crystal & space group & case & functional & remark & result \\
\hline
aqueous acid attack by H$_3$O⁺ on cluster-modeled GaP (Ga(OH)$_2$(H$_2$O)-PH$_2$) with hydrolytic Ga-P bond rupture & - & 6 further explicit waters, etchant at 1 mol/L, hydrolysis & ωB97M-V/SMD//B3LYP-D4 & this method missed its lab check; includes the metal's uptake of water; the metal may hold too few waters & Gibbs energy of the reactant complex relative to the separated reactants (25 °C) -31.3 kJ/mol; Gibbs energy of the first transition state relative to the separated reactants (2 H transfers, 25 °C) 40.5 kJ/mol; Gibbs energy of the intermediate relative to the separated reactants (with the bond whole and no new group other than water on the metal, 25 °C) -14.5 kJ/mol; Gibbs energy of the product complex relative to the separated reactants (25 °C) -29.1 kJ/mol \\
As on the Si site at the (111) twin boundary in MnP-type NiSi & - & one solute atom per 1.14 nm² & RPBE & not checked against measurements; the cut leaves faces that lie above the crystal's plain ones & Rice-Wang change in the work of separation per solute atom (negative if embrittling) (solute left where the cleavage finds it) -0.67 eV \\
methylated silica glass (SiCOH) with three Si atoms per methyl group (simulation cell Si$_{30}$C$_{10}$O$_{55}$H$_{30}$) & - & reaction Si-CH3 + H2O → Si-OH + CH4 of one molecule with one Si-CH3 bond, at one 1.83 Å bond picked as typical, with the attacked Si bonded to 3 O and 1 C, and the leaving C to 3 H and 1 Si at angles of 110°, 111° and 111° to the bond & r2SCAN+rVV10 & not checked against measurements; the glass is a bond-switching model & energy of the molecule beside the bond before it reacts (relative to the free gas and the empty glass) -0.47 eV \\
fcc Rh(111) junction with an O areal density of 28.4 × 10¹⁸ m⁻² between the two Rh leads & - & listed from the bottom up, close-packed rows parallel, the two leads twinned & RPBE & the same calculation in r2SCAN missed its lab check; an idealized interface; the parted faces rebuild & work of separation (at the weakest cut) 0.28 J/m² \\
clean W(110) & - & reaction W(CO)6 → W(CO)5* + CO* (dissociative adsorption), 1.13 nm² cell & r2SCAN+rVV10 & the saddle covers only a later part of the step & zero-point correction to the activation barrier (from the start of the path) -0.02 eV; zero-point correction to the transition-state energy (relative to the separated reactants) -0.12 eV \\
gas-phase reaction V(NtBu)(OtBu)3 → V(NtBu)(OtBu)2 + OtBu & - & - & a collision-limit estimate on ωB97M(2)//PBE0-D3(BJ) & not checked against measurements & log10 of an upper bound on the high-pressure rate constant in s⁻¹ (200 °C) -21.3; log10 of an upper bound on the high-pressure rate constant in s⁻¹ (300 °C) -13.8; log10 of an upper bound on the high-pressure rate constant in s⁻¹ (400 °C) -8.6 \\
bare Mo(110) & - & reaction [C4H9S]* + AlEt3 → Et* + [C4H9S]AlEt2 (AlEt3 = triethylaluminium) at a full inhibitor layer of butanethiol (bound by BuSH → C4H9S* + ½ H2; 5.9 per nm²), less one molecule per cell,, 1.54 nm² cell & rev-vdW-DF2//r2SCAN+rVV10 & not checked against measurements; a higher saddle may lie on the way; from a constrained structure, not a true saddle; the top may be a constrained point on the way into the layer & transition-state energy (relative to the separated reactants) 1.69 eV \\
a-In–Ga–Zn–O with cation ratio In:Ga:Zn = 1:4:1 & - & O atom (neighbours Ga at 1.84 Å (which has 4 O), Ga at 1.89 Å (3 O), In at 2.13 Å (6 O); 3.03 Å from the defect) at an O vacancy (charge +1; the missing O was bonded to 1 In and 2 Ga; nearest metals Ga at 1.8 Å, Ga at 2.0 Å, In at 3.1 Å, Ga at 3.2 Å and Zn at 3.3 Å) & HSE06 on r2SCAN geometries & not checked against measurements; a learned potential made the glass; this form is never the stable one in HSE06 & isotropic ¹⁷O hyperfine coupling -66.6 MHz; principal ¹⁷O hyperfine value (smallest in size) -53.9 MHz; principal ¹⁷O hyperfine value (middle in size) -54.4 MHz; principal ¹⁷O hyperfine value (largest in size) -91.6 MHz \\
a-In–Ga–Zn–O with cation ratio In:Ga:Zn = 4:2:3 & - & Zn atom (bonded to 4 O; 2.54 Å from the defect) at an O vacancy holding two H (charge +2; as one H on metal and a hydroxyl; the missing O was bonded to 2 In and 2 Ga; nearest metals Ga at 1.8 Å, Ga at 2.2 Å, In at 2.4 Å, In at 2.5 Å and Zn at 3.5 Å) & LAK on r2SCAN geometries & such values missed their lab check; a learned potential made the glass & quadrupole coupling C_Q of ⁶⁷Zn -19.8 MHz \\
B-tantalum pentoxide & C2/c & tungsten interstitial defect (W$_\text{i}$) & r2SCAN with HSE06 band edges & a lower state may be missing; an unsure finite-size correction & zero phonon line (hole capture at charge +5) 2.59 eV; relaxation energy (hole capture at charge +5) 1.04 eV; mean phonon energy (hole capture at charge +5) 74 meV; lower bound on the Huang Rhys factor (hole capture at charge +5) 14.0; classical barrier to nonradiative capture (hole capture at charge +5) 0.57 eV; emission width at 300 K (hole capture at charge +5) 0.69 eV \\
normal spinel magnesium aluminate & - & substitutional molybdenum impurity at the aluminum site (Mo$_\text{Al}$) & HSE & - & distance from the Mo atom to its nearest neighbour, O (charge +3) 1.89 Å; displacement of the Mo atom from the lattice site (charge +3) 0.00 Å; distance from the Mo atom to its nearest neighbour, O (charge +2) 1.90 Å; displacement of the Mo atom from the lattice site (charge +2) 0.00 Å; distance from the Mo atom to its nearest neighbour, O (charge +1) 2.00 Å; displacement of the Mo atom from the lattice site (charge +1) 0.00 Å \\
gas-phase dissociation IrCp(CO) → Ir(CO) + Cp & - & - & ωB97M-V//ωB97X-D3(BJ) & not checked against measurements; a ground state's spin is unsure & bond dissociation energy at 0 K 3.17 eV \\